First-principles data

According to DD-RSH-CAM, a P interstitial in monoclinic ScAl7N8 (No. 8) (alloy with ordered site occupancies) (remark: this charge state isn't settled) has a r_min(P–N), charge state q = +3 of 1.66 Å, a r_min(P–N), charge state q = 0 of 1.64 Å and a r_min(P–N), charge state q = -1 of 1.65 Å.

According to HSE, a substitutional P impurity at the N site in monoclinic YAl3N4 (No. 8) (ordered alloy, Wyckoff position 2a, coordinated by 4 Al at an average distance of 2.02 Å) (remark: this charge state isn't settled) has a r_min(P–N), charge state q = +3 of 1.66 Å, a P off-site displacement, q = +3 of 0.27 Å, a r_min(P–N), charge state q = +2 of 1.74 Å, a P off-site displacement, q = +2 of 0.18 Å, a r_min(P–Al), charge state q = 0 of 2.33 Å and a P off-site displacement, q = 0 of 0.09 Å.

According to r²SCAN, a substitutional P impurity at the Si site in alpha-silicon nitride (Wyckoff 6c, CN = 4 (N), d_avg = 1.73 Å) has a r_min(P–N), charge state q = -1 of 1.67 Å and a P off-site displacement, q = -1 of 0.94 Å.